SiMe3(NHSiMe3) adsorbed on dried amorphous SiO2, with strained, exposed Si and 1.4 free OH per nm², coverage 0.69 per nm², intact | ωB97M-V//r2SCAN+rVV10 (remark: the same calculation in r2SCAN+rVV10 missed its lab check; one small patch, and a learned potential made the glass; the surface is metastable, as it has a lower form) | adsorption energy, negative when adsorption is favourable -1.81 eV
gaseous AlMe2(NiPr2), name: (diisopropylamido)dimethylaluminium | binary-encounter-Bethe (BEB) theory on Hartree-Fock orbitals with an ωB97M-V threshold (remark: not checked against measurements) | peak electron-impact total ionization cross section (TICS) 27.0 Å² | position of the maximum in the electron ionisation cross-section 73 eV
electron-attachment-induced fragmentation of gaseous Co(O<sub>2</sub>CH) into O<sub>2</sub>CH⁻ and a neutral cobalt atom | CCSD(T)//ωB97X-D3(BJ) (remark: not checked against measurements) | thermodynamic threshold energy at 0 K 0.72 eV
pristine p(2×2)-reconstructed Si(100) with buckled dimers, C atom (bonded to 2 H, C and Ga; C-C 1.53 Å, C-Ga 2.00 Å; one of 2 alike) of intact adsorbed GaEt3, coverage 0.85 per nm² | HSE06 ΔSCF on r2SCAN+rVV10 geometries (remark: not checked against measurements; at best metastable, as a reacted form is lower) | core-level C 1s binding-energy shift (relative to C bonded to 2 H, C and Ga in gaseous GaEt3) -1.50 eV
CuCl adsorbed on Al-terminated θ-CuAl2(001) precovered with 4.1 CH3 per nm², 1.46 nm² cell | optB88-vdW//rev-vdW-DF2 (remark: the same calculation in rev-vdW-DF2 missed its lab check on clean surfaces; the surface itself rearranges; an adsorbed state may be short-lived; it may split as it lands) | surface binding energy of the adsorbate, E<sub>b</sub> (negative if bound) -3.26 eV | shift in adsorption energy vs. the clean surface (positive if weaker) 0.08 eV
product complex of the gas-phase protolysis Ir(acac)(CO)2 + HCl → IrCl(CO)2 + Hacac, singlet; Hacac: acetylacetone (enol), acac: acetylacetonate | ωB97X-D3(BJ) | Ir–O distance (bond broken in the reaction) 2.12 Å | Mayer bond order of the Ir–O bond broken in the reaction 0.29 | H–Cl distance (bond broken in the reaction) 4.03 Å | Mayer bond order of the H–Cl bond broken in the reaction 0.00 | r(Ir–Cl) for the bond made in the reaction 2.33 Å | Mayer bond order (MBO) of the Ir–Cl bond created during the reaction 0.74
amorphous Al<sub>2</sub>SiO<sub>5</sub> network, reaction Si-O + NH3 → Si-NH2 + H-O of one molecule with one Si-O bond, at one 1.57 Å bond picked as typical, with the attacked Si bonded to 4 O, and the leaving O to 1 Si and 1 Al at an angle of 162° to the bond | r2SCAN on r2SCAN+rVV10 geometries (remark: barely checked against measurements; a learned potential made the glass; other bonds change too; probably about 0.2 eV too low, to judge by coupled cluster on molecules; the search is unsure in glasses with a metal; includes the molecule's move from another atom, where it may react more easily; the attacked bond doesn't fully break) | E<sub>act</sub> with respect to the molecule's most favorable state next to the bond 3.81 eV
otherwise clean GaN(10-10), reaction C2H5* + H* → C2H6(g) (recombinative desorption) at two bonded surface atoms (Ga-C2H5 and N-H), 1.32 nm² cell | RPBE//r2SCAN+rVV10 (remark: r2SCAN+rVV10 missed its lab check on barriers) | E<sub>a</sub> 2.34 eV | reverse barrier from the adsorbed products 1.17 eV
non-crystalline In-Ga oxide of metal composition In:Ga = 1:5, O atom (bonded to 1 In and 2 Ga; 3.71 Å from the defect) at an O vacancy (charge 0; the missing O was bonded to 1 In and 3 Ga; nearest metals Ga at 1.3 Å, In at 2.2 Å, Ga at 2.4 Å, Ga at 3.0 Å and In at 3.5 Å) | r²SCAN (remark: such values missed their lab check; a learned potential made the glass) | ¹⁷O C_Q 5.95 MHz | asymmetry parameter of the nuclear quadrupole interaction 0.19
a-InGaZnO (In:Ga:Zn = 4:1:1), In atom (bonded to 5 O at 2.06 to 2.19 Å) (the higher in coupling of 2 such), defect-free, quenched sample 1 | r2SCAN with semicore states (remark: such values missed their lab check, which had only other elements; a learned potential made the glass) | ¹¹⁵In quadrupolar coupling constant C_Q 250 MHz
homogeneous gas reaction of MoO<sub>2</sub>F<sub>2</sub> with CO yielding MoOF<sub>2</sub> and CO<sub>2</sub> by transfer of an oxygen atom | CCSD(T)//ωB97X-D3(BJ) (remark: the same calculation in ωB97M-V missed its lab check on activation energies; its basis overbinds saddles with such heavy atoms, so the barrier is probably too low) | enthalpy of activation at 298 K (singlet pathway, from separated reactants) 129.2 kJ mol⁻¹
the transition state of the gas-phase ligand exchange RuCl2(CO)3 + AlH3 → RuHCl(CO)3 + AlH2Cl, singlet path, step 2 of 2 | ωB97X-D3(BJ) | r(Al–Cl) for the bond made in the reaction 2.25 Å | Mayer bond order (MBO) of the Al–Cl bond created during the reaction 0.69
InGaZnO<sub>4</sub> in a low-density amorphous state at 5.24 g/cm³, O atom (bonded to 2 In, 1 Ga and 1 Zn; 2.78 Å from the defect) at an O vacancy (charge +2; the missing O was bonded to 2 In and 2 Zn; nearest metals Zn at 2.3 Å, Zn at 3.1 Å, In at 3.1 Å and In at 3.2 Å) | LAK on r2SCAN geometries (remark: such values missed their lab check; a learned potential made the glass) | ¹⁷O C_Q 1.56 MHz
a-InGaZnO (In:Ga:Zn = 2:1:2), Ga atom (bonded to 5 O; 3.71 Å from the defect) at interstitial H (charge -1; as H on metal; nearest metals Ga at 1.7 Å, Ga at 1.8 Å, In at 2.7 Å, Zn at 3.0 Å and Ga at 3.3 Å) | r²SCAN (remark: not checked against measurements; a learned potential made the glass; usually not the lowest form at this charge; without the cell's charged background, about 0.2 eV higher per unit of positive charge; with the core hole its sign may differ) | initial-state contribution to the Ga 1s binding energy shift from the average over Ga atoms in the defect-free film -0.05 eV | initial-state Ga 1s core-level binding energy shift relative to the same atom in the defect-free structure 0.03 eV
SiO2 on Si(001) (model 2), Si atom (bonded to 4 Si at 2.33 to 2.35 Å; 3.1 Å from the defect's centre; 6.5 Å into the Si from the interface) at interstitial H (charge +1; 7.3 Å into the Si from the interface) in a stack | PBEsol ΔSCF on HSE06 geometries (remark: atoms' shifts narrowly missed their lab check; one small model of the interface; the frozen core made Si's shifts 12% too large in test molecules) | Si 2p binding energy shift with respect to the average in the interior of defect-free silicon 0.31 eV | ΔE<sub>init</sub>(Si 2p) relative to the mean binding energy inside the defect-free Si 0.30 eV | final-state component of the Si 2p CLS (vs. defect-free Si interior average) 0.01 eV
polar orthorhombic (Pca21) HfO2 with Si on 6.25% of the cation sites, (001) film at -3% biaxial strain, one quasi-random Hf30Si2O64 cell, single domain, axis 1 the long one and 3 along the polarization as counted from fluorite | r²SCAN (remark: not checked against measurements; functionals disagree widely) | clamped-film piezoelectric coefficient d<sub>33</sub>,f along the film normal 0.69 pm/V